DFT results

harmonic transition-state theory on optB88-vdW//rev-vdW-DF2 gives Ru(CO)4* → Ru(CO)3* + CO* on Al/RuAl(100) (Al-terminated substrate, 14.9 added Al/nm²) (A = 1.07 nm²) (remark: the same calculation in rev-vdW-DF2 missed its lab check on clean surfaces' barriers; the layer is metastable; may be too fast, as any rise to the separated fragments isn't counted) a 200 °C forward rate constant, log10(k/s⁻¹) of 12.2, a 300 °C forward rate constant, log10(k/s⁻¹) of 12.2, a 400 °C forward rate constant, log10(k/s⁻¹) of 12.3 and a log10 of the reactive sticking coefficient at 300 °C of 0.0. harmonic transition-state theory on RPBE//rev-vdW-DF2 gives the reaction WH2Cp2* → WH2(cyclo[CCHCHCHCH])(Cp)* + H* on W(110) (remark: an adsorbate's ring lies on the surface, and has nearly left its metal; it probably has a faster way to split) a 200 °C forward rate constant, log10(k/s⁻¹) of 6.3, a 300 °C forward rate constant, log10(k/s⁻¹) of 7.6, a 400 °C forward rate constant, log10(k/s⁻¹) of 8.5 and a lg(k_rev/s⁻¹) at 300 °C, site-normalised, unit coverages of -0.5. harmonic transition-state theory on RPBE//rev-vdW-DF2 predicts that the reaction Rh(C2H4)2(acac)* → Rh(CH3C(O)CHC(CH2)O)(C2H4)2* + H* on Rh(111) precovered with 7.6 CO per nm² (1.57 nm² cell, acac: acetylacetonate) (remark: may be too fast, as any rise to the separated fragments isn't counted; the reactant is unbound in this method, so this means little) has a 200 °C forward rate constant, log10(k/s⁻¹) of 6.9, a 300 °C forward rate constant, log10(k/s⁻¹) of 7.9 and a 400 °C forward rate constant, log10(k/s⁻¹) of 8.7. harmonic transition-state theory on RPBE//rev-vdW-DF2 gives the reaction Co(CH3CH(CH3)NCHCNCH(CH3)CH3)(iPr-dad)* → Co(iPr-dad)* + CH3CH(CH3)NCHCNCH(CH3)CH3* on Co/Si-terminated CoSi2(110) (iPr-dad: 1,4-diisopropyl-1,4-diazabutadiene) a 200 °C forward rate constant, log10(k/s⁻¹) of 0.9, a 300 °C forward rate constant, log10(k/s⁻¹) of 2.9, a 400 °C forward rate constant, log10(k/s⁻¹) of 4.4 and a lg(k_rev/s⁻¹) at 300 °C, site-normalised, unit coverages of -17.8. harmonic transition-state theory on optB88-vdW//rev-vdW-DF2 predicts that the reaction Ni(tmeda)* → Ni* + tmeda* on Al-terminated NiAl(100) (tmeda: tetramethylethylenediamine) (remark: the same calculation in rev-vdW-DF2 missed its lab check on barriers) has a 200 °C forward rate constant, log10(k/s⁻¹) of 5.8, a 300 °C forward rate constant, log10(k/s⁻¹) of 7.2, a 400 °C forward rate constant, log10(k/s⁻¹) of 8.1 and a lg(k_rev/s⁻¹) at 300 °C, site-normalised, unit coverages of 9.2. harmonic transition-state theory on RPBE//rev-vdW-DF2 gives the reaction Ru(C2H5)Cp(CO)2* → Ru(C2H5)(CO)2* + (Cp)* on Ru(0001) precovered with 7.5 CO per nm² (A = 1.59 nm²) (remark: DFT didn't follow the whole path; may be too fast, as any rise to the separated fragments isn't counted; the reactant is unbound in this method, so this means little) a 200 °C forward rate constant, log10(k/s⁻¹) of -11.0, a 300 °C forward rate constant, log10(k/s⁻¹) of -6.8 and a 400 °C forward rate constant, log10(k/s⁻¹) of -3.7. harmonic transition-state theory on optB88-vdW//rev-vdW-DF2 predicts that cleavage of hydrogen from surface-bound SiHBr, with SiBr and H both staying adsorbed, on Mo5Si3(110) terminated by silicon (remark: the same calculation in rev-vdW-DF2 missed its lab check on barriers) has a 200 °C forward rate constant, log10(k/s⁻¹) of 6.3, a 300 °C forward rate constant, log10(k/s⁻¹) of 7.4, a 400 °C forward rate constant, log10(k/s⁻¹) of 8.2 and a lg(k_rev/s⁻¹) at 300 °C, site-normalised, unit coverages of 5.8. harmonic transition-state theory on optB88-vdW//rev-vdW-DF2 gives the reaction Al(CH3CH(CH2)CH3)2(dmap)* → Al(CH3CH(CH2)CH3)2* + dmap* on Al/Cu-terminated η2-CuAl(001) (axes b < c < a) (dmap: 1-dimethylamino-2-propoxide) (remark: the same calculation in rev-vdW-DF2 missed its lab check on barriers; the barrier may be far too high, as the path may not begin at the reactant's lowest pose) a 200 °C forward rate constant, log10(k/s⁻¹) of -0.4, a 300 °C forward rate constant, log10(k/s⁻¹) of 2.2, a 400 °C forward rate constant, log10(k/s⁻¹) of 4.0, a lg(k_rev/s⁻¹) at 300 °C, site-normalised, unit coverages of 5.0 and a log10 of the reactive sticking coefficient at 300 °C of 0.0. harmonic transition-state theory on r2SCAN+rVV10//rev-vdW-DF2 gives SiH3Cl* dissociation to SiH3* + Cl* on the (112) face of Si-terminated tetragonal MoSi2 carrying 1.8 C6H6 per nm² (A = 1.65 nm²) (remark: the same calculation in rev-vdW-DF2 missed its lab check on clean surfaces' barriers) a 200 °C forward rate constant, log10(k/s⁻¹) of 3.5, a 300 °C forward rate constant, log10(k/s⁻¹) of 4.8, a 400 °C forward rate constant, log10(k/s⁻¹) of 5.8 and a common logarithm of the reaction probability per surface collision from the gas phase at 300 °C, layer blocking not included of -6.6. harmonic transition-state theory on RPBE//rev-vdW-DF2 predicts that the reaction Ta(CH3O)3(NH2)* → Ta(CH3O)2(NH2)* + CH3O* on N-terminated ε-TaN(10-11) has a 200 °C forward rate constant, log10(k/s⁻¹) of 5.3, a 300 °C forward rate constant, log10(k/s⁻¹) of 6.8, a 400 °C forward rate constant, log10(k/s⁻¹) of 7.8 and a lg(k_rev/s⁻¹) at 300 °C, site-normalised, unit coverages of 4.4. harmonic transition-state theory on optB88-vdW//rev-vdW-DF2 gives the reaction Ni(CH2CHCH2)(Cp)* → Ni(CH2CCH2)(Cp)* + H* on Ni-terminated δ-Ni2Si(100) (axes b < a < c) precovered with 13.4 Si per nm² (A = 1.05 nm²) (remark: the same calculation in rev-vdW-DF2 missed its lab check on clean surfaces' barriers; the surface itself rearranges; may be too fast, as any rise to the separated fragments isn't counted) a 200 °C forward rate constant, log10(k/s⁻¹) of -11.4, a 300 °C forward rate constant, log10(k/s⁻¹) of -7.0, a 400 °C forward rate constant, log10(k/s⁻¹) of -3.9 and a log10 of the reactive sticking coefficient at 300 °C of -5.5. harmonic transition-state theory on rev-vdW-DF2 predicts that the surface reaction AlH(CH3)2I* → AlH(CH3)I* + CH3* on θ-phase CuAl2(101) (Al/Cu termination) (remark: this method missed its lab check on barriers; a bond is so stretched that an adsorbate may be little more than its pieces; the surface itself rearranges; the barrier may be far too high, as the path may not begin at the reactant's lowest pose) has a 200 °C forward rate constant, log10(k/s⁻¹) of 3.1, a 300 °C forward rate constant, log10(k/s⁻¹) of 4.6 and a 400 °C forward rate constant, log10(k/s⁻¹) of 5.7. harmonic transition-state theory on optB88-vdW//rev-vdW-DF2 predicts that the reaction MoO2Br2* + Si* → MoO2Br* + SiBr* on Si-terminated Mo3Si(110) precovered with 11.8 O per nm² (A = 1.35 nm²) (remark: the same calculation in rev-vdW-DF2 missed its lab check on clean surfaces' barriers; the surface itself rearranges; the layer rearranges into a higher form than its reference, and a lower one may exist; the layer has a lower arrangement that the search missed; the barrier may be too low, as DFT didn't follow the whole path; DFT didn't follow the whole path) has a log₁₀(k1/s⁻¹), forward step, per site with θ = 1 for each adsorbed reactant, T = 200 °C of -4.7, a log₁₀(k1/s⁻¹), forward step, per site with θ = 1 for each adsorbed reactant, T = 300 °C of -1.6 and a log₁₀(k1/s⁻¹), forward step, per site with θ = 1 for each adsorbed reactant, T = 400 °C of 0.7. harmonic transition-state theory on rev-vdW-DF2 predicts that the reaction ZrCp2Cl2* + SiH3* → ZrCp2Cl* + SiH3Cl* on Si-terminated ZrSi2(021) (axes c < a < b) (remark: this method missed its lab check on barriers; the barrier may be far too high, as the path may not begin at the reactant's lowest pose) has a log₁₀(k1/s⁻¹), forward step, per site with θ = 1 for each adsorbed reactant, T = 200 °C of -4.0, a log₁₀(k1/s⁻¹), forward step, per site with θ = 1 for each adsorbed reactant, T = 300 °C of -1.2, a log₁₀(k1/s⁻¹), forward step, per site with θ = 1 for each adsorbed reactant, T = 400 °C of 0.9 and a lg(k_rev/s⁻¹) at 300 °C, site-normalised, unit coverages of 8.5. harmonic transition-state theory on optB88-vdW//rev-vdW-DF2 predicts that the reaction CH3C(C)CH3* → CH3C(C)CH2* + H* on Al-terminated D023-ZrAl3(110) (remark: the same calculation in rev-vdW-DF2 missed its lab check on barriers) has a 200 °C forward rate constant, log10(k/s⁻¹) of 0.5, a 300 °C forward rate constant, log10(k/s⁻¹) of 2.6, a 400 °C forward rate constant, log10(k/s⁻¹) of 4.1 and a lg(k_rev/s⁻¹) at 300 °C, site-normalised, unit coverages of 3.9. harmonic transition-state theory on rev-vdW-DF2 predicts that the reaction Ni(tmeda)Cl2* → Ni(CH3N(CH3)CH2CHN(CH3)CH3)Cl2* + H* on Ni(111) (tmeda: tetramethylethylenediamine) (remark: this method missed its lab check on barriers; the barrier may be far too high, as the path may not begin at the reactant's lowest pose; it probably has a faster way to split; only an estimate, as no saddle converged) has a 200 °C forward rate constant, log10(k/s⁻¹) of -1.5, a 300 °C forward rate constant, log10(k/s⁻¹) of 0.9, a 400 °C forward rate constant, log10(k/s⁻¹) of 2.6, a lg(k_rev/s⁻¹) at 300 °C, site-normalised, unit coverages of -6.2 and a log10 of the reactive sticking coefficient at 300 °C of 0.0.